HSE06-D3(BJ)//r2SCAN+rVV10 gives the reaction Al* + PEt3(g) → Al(PEt3)* at a top Al atom (originally bonded to 6 F) on α-AlF3(01-12) at its sixfold site (1.92 nm² cell) (remark: not checked against measurements; a state may be metastable) a reaction energy of the ligand's uptake of -1.95 eV.